Computed values

When a calcium-on-magnesium substitution in magnesium cobalt phosphide MgCo₂P₂ [I4/mmm] (site fraction 1/5) is calculated with HSE06 (remark: doubtful: it includes the strain energy of another functional's geometry), the energy of substitution is -0.8 eV.
We ran PET-OMAD-S (machine-learned potential) on a gallium-on-mercury substitution in cadmium mercury telluride Cd₃HgTe₄ [Amm2] (site fraction 1/4) and found that its energy of substitution is -0.1 eV.
We ran PBEsol on a nitrogen-on-oxygen substitution (site 4 of 5) in LiHFeAsO₅ [P1̄] (site fraction 1/20) (remark: not the ground state; doubtful: the cells may be in different spin or electronic states, so their differences needn't come from the stated change) and found that its energy of substitution is 3.4 eV.
We ran HSE06 on a tellurium-on-iodine substitution in sodium technetium iodide Na₂TcI₆ [R3̄] (site fraction 1/24) (remark: doubtful: it includes the strain energy of another functional's geometry) and found that its energy of substitution is -0.2 eV.